amorphous SiBCN with 8% H | r²SCAN on r²SCAN+rVV10 cells (remark: the glass is a bond-switching model) | static dielectric constant: 6.78 | electronic dielectric constant: 3.76
orthorhombic Nb₂B₃ [Cmcm, orthorhombic], r²SCAN meta-GGA geometry, axes labelled b, a, c from longest to shortest | LAK | ρ₀λ product along a (constant mean free path approximation): 10.7 ×10⁻¹⁶ Ω m² | ρ₀λ product along b (constant mean free path approximation): 14.7 ×10⁻¹⁶ Ω m² | resistivity–mean free path product for transport along c, constant-λ approximation: 8.66 ×10⁻¹⁶ Ω m² | resistivity times electron mean free path (same λ for all states, from the directional mean of the conductivity): 10.8 ×10⁻¹⁶ Ω m²
trigonal La₂PBr₂ [P-3m1, trigonal], at the r2SCAN equilibrium geometry | LAK (remark: without dispersion, so weakly bound layers or chains may lie too far apart) | G/A (ballistic) across (0001): 0.0268 ×10¹⁵ S/m² | G/A (ballistic) across (10-10): 0.275 ×10¹⁵ S/m² | G/A (ballistic) across (11-20): 0.277 ×10¹⁵ S/m² | G/A (ballistic) across (10-11): 0.259 ×10¹⁵ S/m²
In-Zn-O in the amorphous phase (In:Zn at. ratio 2:1), In atom (neighbours O at 2.07, 2.13, 2.20 and 2.41 Å; nearest metal In at 3.06 Å; 1.82 Å from the defect) with the most spin in its sphere at an O vacancy (charge +1; the missing O was bonded to 3 In and 1 Zn; nearest metals In at 1.8 Å, In at 2.2 Å, Zn at 2.2 Å, In at 2.8 Å and In at 3.6 Å) | HSE06 on r²SCAN geometries (remark: not checked against measurements; a learned potential made the glass; it may ionize in a larger cell; this method's Ga and In couplings were 30 to 70% too small in two measured radicals; the isotropic part lacks core polarization; this form is never the stable one in HSE06) | isotropic hyperfine constant A_iso of ¹¹⁵In: 3970 MHz | principal hyperfine parameter Aii of ¹¹⁵In (smallest in magnitude): 3901 MHz | principal value of A(¹¹⁵In) with the second-largest magnitude: 3904 MHz | ¹¹⁵In A-tensor principal value (largest by absolute value): 4106 MHz
missing O atom near the interface of amorphous Al₂O₃ with amorphous InGaZnO₄, at a depth of 1.5 Å in amorphous InGaZnO₄ from interface 1, with 1 Ga and 2 In nearest neighbors | r2SCAN (remark: one site in one model; one charge is only metastable; the glass itself may hold the carrier; a nearby site is lower; a lower state of another sort isn't counted; the carrier is trapped on other atoms nearby; a lower structure may be missing; the same calculation in HSE06 missed its lab check) | Fermi level above the amorphous InGaZnO₄ VBM at which charge states +2 and +1 have equal formation energy: 1.81 eV | Fermi level above the amorphous InGaZnO₄ VBM at which charge states +2 and 0 have equal formation energy: 1.73 eV
gas-phase dissociative ionization e⁻ + HfCl3(SMe) → HfCl2(SMe)⁺ (rearranged) + Cl + 2 e⁻ | PBE0-D3(BJ)//ωB97X-D3(BJ) (remark: not checked against measurements) | thermodynamic threshold energy at 0 K: 12.41 eV
amorphous InGaZnO₄ with a surface OH density of 6.9 nm⁻², C atom (in C2H5; bonded to 3 H and C) of reacted AlEt3 (split into C4H10Al (on O) and C2H5 (on Ga)), adsorbed at a surface density of 0.86 × 10¹⁴ per cm² | PBEsol ΔSCF on r²SCAN+rVV10 geometries (remark: not checked against measurements; one small patch, and a learned potential made the glass; the surface is metastable, as it has a lower form; other products may be lower) | C 1s BE shift from gas-phase Et3Al (reference atom: C bonded to 3 H and C): -0.78 eV
single gas-phase pair of neutral Ca and Sn atoms, lowest-energy electronic state found | scalar-relativistic r²SCAN | E(next) − E(lowest) for the electron configurations found at R = 2 Å: 0.06 eV | E(next) − E(lowest) for the electron configurations found at R = 2.2 Å: 0.18 eV | E(next) − E(lowest) for the electron configurations found at R = 2.4 Å: 0.31 eV | E(next) − E(lowest) for the electron configurations found at R = 2.6 Å: 0.44 eV
non-crystalline SiO₂ with an areal fluorine density of 4.1 atoms nm⁻², reaction F* + HfCp(NMe2)3 → NMe2* + Hf(C5H5)F(NMe2)2 (HfCp(NMe2)3 = (cyclopentadienyl)tris(dimethylamido)hafnium), surface cell area 1.45 nm² | r²SCAN+rVV10 (remark: not checked against measurements; one patch of a glass that a learned potential made; the slab has a lower form) | reaction energy with the products still adsorbed, referenced to the separated reactants: -1.26 eV | ΔE_rxn (separated reactants → separated products): -0.62 eV | energy cost of desorbing the volatile by-product: 0.64 eV
hydrogenated amorphous silicon carbide (SiC:H) with 42% H (modelled as Si40C44H60), reaction Si-Si + H2O → Si-OH + H-Si of one molecule with one Si-Si bond, at one 2.4 Å bond picked for a low transition state, with the attacked Si bonded to 3 C and 1 Si, and the leaving Si to 3 C and 1 Si at angles of 96°, 101° and 118° to the bond, at the transition state | r²SCAN+rVV10 (remark: the glass is a bond-switching model; other bonds change too) | imaginary frequency ωi of the unstable mode in an otherwise rigid glass: 1179 cm-1 | internuclear distance r(Si–Si), attacked atom to leaving atom: 2.73 Å | Si–O_mol distance at the attacked Si: 2.04 Å | interatomic distance between the reacting molecule's O and the migrating H: 1.30 Å | leaving Si–transferred H separation: 1.77 Å
aluminum antimonide, nickel in an interstitial position (Niᵢ), each chemical potential set to the energy per atom of the pure element | HSE06 (remark: a lower state may be missing; a hybrid suits this metal reservoir poorly; not checked against measurements) | formation energy (EF = Eg/2): 0.90 eV | q minimizing the formation energy E_f(q) at EF = Eg/2 above the VBM: 0.00 e | defect formation energy ΔHD,q (q = +1, EF = EV): 0.40 eV | defect formation energy ΔHD,q (q = 0, EF = EV): 0.90 eV | defect formation energy ΔHD,q (q = -2, EF = EV): 4.14 eV
Ti-substituted Pca2₁ ZrO₂, 6.25% of cation sites, (001) film with εxx = εyy = 0% in the film plane, one Zr₃₀Ti₂O₆₄ SQS supercell, homogeneous reversal, former spacer layers carrying the polarization afterwards and former polar layers acting as spacers | LDA (remark: the same calculation in r2SCAN+rVV10 missed its lab check; real films switch at far lower fields) | forward-switching intrinsic Ec, from the steepest gradient of the energy–polarization path: 10.2 MV/cm | intrinsic coercive field from max. dE/dP along the path, backward switching: 10.2 MV/cm
amorphous Al₂O₃ with 7.2 F per nm², with adsorbed GeH₄, not dissociated, surface concentration 0.90E14 cm-2 | r²SCAN+rVV10 (remark: one small patch, and a learned potential made the glass; the surface is metastable, as it has a lower form) | net charge of the adsorbed species by Bader partitioning: 0.04 e | VL shift upon adsorption: -0.54 eV
polar orthorhombic (Pca21) HfO2 with V on 6.25% of the cation sites and N on 3.12% of the anion sites, stress-free, one quasi-random Hf30V2O62N2 cell, single domain, axis 1 the long one and 3 along the polarization as counted from fluorite | r²SCAN+rVV10 (remark: not checked against measurements) | elastic tensor component C11: 323 GPa | elastic tensor component C22: 387 GPa | elastic tensor component C33: 388 GPa | elastic tensor component C23: 119 GPa | elastic tensor component C13: 87 GPa | elastic tensor component C12: 116 GPa
Ir(111), with a quarter layer of O in fcc hollows (2×2), N atom (bonded to 3 C, and to Ir of the surface) of intact adsorbed NMe3, coverage 0.98 per nm² | PBEsol ΔSCF on r²SCAN+rVV10 geometries (remark: not checked against measurements) | core-level N 1s binding-energy shift (relative to N bonded to 3 C in gaseous NMe3, after adding the adsorbate-free surface's work function): 0.76 eV
a-HfO₂ with an areal fluorine density of 6.7×10¹⁴ cm⁻², ligand transfer F* + Hhfac → hfac* + HF, which hands hfac to a top Hf atom (originally bonded to 5 F and 1 O), 1.19 nm² supercell | r²SCAN+rVV10 (remark: this method missed its lab check on barriers; a higher saddle may lie on the way; a lower path may exist; one patch of a glass that a learned potential made; the barrier may be largely the molecule's release from another site; the surface is metastable, as it has a lower form) | activation barrier relative to the adsorbed state: 1.05 eV | transition state energy with respect to the separated reactants: -0.36 eV | energy barrier of the back reaction from the adsorbed products: 0.08 eV | overall activation barrier including product desorption (maximum energy increase from any state to a subsequent one): 1.05 eV
bare Ru(0001) slab, tricarbonyl(2,3-dimethylbutadiene)ruthenium adsorbed on a full inhibitor layer of aniline (bound by aniline → C6H6N* + ½ H2; 1.9 per nm²), surface cell area 1.57 nm², p = 10 Pa | transition-state theory on r²SCAN+rVV10 (remark: not checked against measurements; it binds more strongly between the inhibitors; with estimated vibrations) | common logarithm of the fraction of sites occupied by the intact molecule at equilibrium at 250 °C, disregarding reactions: -6.9
the gas-phase dissociative ionization e⁻ + GaBr3(PMe3) → GaBr3⁺ + PMe3 + 2 e⁻ | ωB97M-V//ωB97X-D3(BJ) (remark: not checked against measurements) | thermodynamic threshold energy at 0 K: 11.88 eV
WC [P-6m2], free-standing 0.76 nm thick (10-10) film, 6 atomic layers, unlike faces with the top one C-terminated | r2SCAN (remark: a lower magnetic state may have been missed; magnetic here, unlike the bulk, perhaps spuriously; functionals differ widely on its moments) | maximum magnetic moment per atomic site: 0.21 Bohr magnetons | minimum local magnetic moment (negative if antiparallel to the largest): -0.04 Bohr magnetons | signed sum of atomic magnetic moments in the 6-atom cell: 0.31 Bohr magnetons
the gas-phase ion-pair formation e⁻ + InH2Br → InH2⁺ + Br⁻ + e⁻ | ωB97M-V//ωB97X-D3(BJ) (remark: not checked against measurements) | thermodynamic threshold energy at 0 K: 7.05 eV
Cu(111) (clean surface), C atom (bonded to 3 H and Si; one of 2 alike) of intact adsorbed SiMe2(NMe2)2, adsorbed at a surface density of 1.14 × 10¹⁴ per cm² | r²SCAN on r²SCAN+rVV10 geometries | ground-state partial charge on C from Bader analysis: -0.80 e | max–min spread in initial-state C 1s chemical shifts among like atoms: 0.18 eV
silicon [Fd-3m, cubic], ordered alloy with Zn on 1 of 16 Si sites, cell formula Si₁₅Zn, SG F-43m, charge 0, tensile axis [111], other σij = 0 | r2SCAN (remark: on a coarse k-mesh that may miss the band edges) | band gap at the r2SCAN peak stress (highest occupied to lowest unoccupied level, zero if the solute adds carriers): 0.00 eV
CH₃N(C)CH₂CN(CH₂)CH₃(a) → CH₃N(C)CH₂CN(CH)CH₃(a) + H(a) on the Ni(111) facet | harmonic transition-state theory on optB88-vdW//rev-vdW-DF2 (remark: the same calculation in rev-vdW-DF2 missed its lab check on barriers) | log10 of the forward rate coefficient in s⁻¹ at 200 °C: 7.8 | log10 of the forward rate coefficient in s⁻¹ at 300 °C: 8.8 | log10 of the forward rate coefficient in s⁻¹ at 400 °C: 9.6 | log₁₀(k_−1/s⁻¹), reverse step, per site with θ = 1 for each reacting adsorbate, T = 300 °C: 7.4
MoO₂Br₂ on the Si-terminated tetragonal MoSi₂(112) surface at an initial O coverage of 12.1 atoms/nm², supercell area of 1.24 nm² | rev-vdW-DF2 (remark: this method missed its lab check on clean surfaces; the surface itself rearranges; the layer rearranges into a higher form than its reference, and a lower one may exist; it may split as it lands; the layer has a lower arrangement that the search missed; may include a further rebuilding of the surface) | binding energy to the surface (negative if bound): -1.56 eV
ZrO₂ (polar orthorhombic Pca2₁) doped with Sc on 6.25% of the cation sublattice and charge-balanced by vacancies on 1.56% of O sites, (001) film, -2% biaxial strain, Zr₃₀Sc₂O₆₃ SQS cell, homogeneous polarization switching via Pbcm with O crossing the cation planes | r²SCAN+rVV10 (remark: not checked against measurements; the band's highest image may be no saddle) | transition-state energy for polarization switching, relative to the initial polar state: 119.1 meV per formula unit
single gas-phase pair of neutral He and W atoms, lowest-energy electronic state found | scalar-relativistic r²SCAN | highest occupied orbital eigenvalue εH at 0.8 Å: -4.89 eV | highest occupied orbital eigenvalue εH at 0.9 Å: -4.67 eV | highest occupied orbital eigenvalue εH at 1 Å: -4.46 eV | highest occupied orbital eigenvalue εH at 1.1 Å: -4.33 eV | highest occupied orbital eigenvalue εH at 1.2 Å: -4.23 eV | highest occupied orbital eigenvalue εH at 1.3 Å: -4.17 eV
m-zirconium oxide, chlorine dopant on an oxygen site (Cl_O), net charge 0, electron spin 1/2, host O site with 3 bonds to Zr averaging 2.09 Å, symmetry close to C1 | r²SCAN on HSE06 geometries | sum of Cl atomic spin populations: 0.01 electrons | sum of O atomic spin populations: 0.28 electrons | sum of Zr atomic spin populations: 0.70 electrons
4H-silicon carbide [P6₃mc, hexagonal], fluorine-fluorine pair (F_C–Fᵢ), lowest formation energy configuration for each q | r2SCAN (remark: not checked against measurements) | relaxation volume for q = +2, EF at the VBM: 10.5 Å^3 | ΔV_rel (q = +2, EF = EC): 11.2 Å^3 | dE_f/dε_∥ ((001) biaxial strain, tension positive, charge state +2, EF = E_VBM): -354 meV/% | lowest slope of formation energy vs. tensile strain among defect orientations, uniaxial stress along [100], charge +2, Fermi level at the valence band maximum: -185 meV/% | max ∂E_form/∂ε for [100] uniaxial stress, tension positive, maximum taken over orientations, charge state q = +2, εF = VBM: -54 meV/%
anatase TiO₂ supercell of 8 formula units with 2 Ti replaced by In and 2 Li added interstitially, lowest-energy arrangement identified, zero stress, space group P1, ideal anatase setting with a ≤ b, monodomain, clamped (constant-strain) response at 0 K | r²SCAN+rVV10 with PBEsol's Born charges and ε∞ (remark: this method missed its lab check) | smallest principal static dielectric constant εs,min: 17.2 | middle eigenvalue of the static dielectric tensor: 27.3 | largest principal static dielectric constant: 36.9
(001)-oriented monoclinic HfO₂ between (001)-oriented TaN electrodes, O atom (bonded to 3 Hf at 1.96 to 2.22 Å; 3.6 Å into the monoclinic HfO2(001) from the electrode's outer plane) in a stack | PBEsol ΔSCF on r²SCAN geometries (remark: atoms' shifts narrowly missed their lab check; one small model of the interface; the stack has a lower, rebuilt form; the shift's zero is unsure by a few tenths of an eV) | core-level shift (CLS) of O 1s from its mean binding energy in (001)-oriented monoclinic HfO₂ between 3 and 5.5 Å from the metal: 0.28 eV | initial-state contribution to the O 1s core-level shift relative to the mean line position 3 to 5.5 Å from the metal in monoclinic HfO₂(001): 0.29 eV | core-hole screening contribution to the O 1s binding-energy shift, referenced to the mean line in monoclinic HfO₂(001) between 3 and 5.5 Å from the metal: -0.01 eV
aqueous reaction CH3C(O)OOH + H16Si10 (SMILES [SiH2]1[SiH]2[SiH2][SiH]3[SiH2][SiH]1[SiH2][SiH]([SiH2]2)[SiH2]3) → CH3COOH + H16OSi10 (SMILES O[SiH]1[SiH]2[SiH2][SiH]3[SiH2][SiH]([SiH2]2)[SiH2][SiH]1[SiH2]3), 1 M undissociated species in pure water, implicit solvent only | LC-ωPBE-D3(BJ)/SMD//B3LYP-D4 (remark: checked against only a few measurements) | Gibbs free energy change for the reaction at 25 °C: -406.4 kJ/mol
tetragonal Cu₄La₃P₄O₂ [I4/mmm, tetragonal], at the r2SCAN equilibrium geometry | r2SCAN | G/A (ballistic) across (001): 0.0607 ×10¹⁵ S/m² | G/A (ballistic) across (100): 0.285 ×10¹⁵ S/m² | G/A (ballistic) across (110): 0.249 ×10¹⁵ S/m² | G/A (ballistic) across (101): 0.283 ×10¹⁵ S/m² | G/A (ballistic) across (111): 0.249 ×10¹⁵ S/m²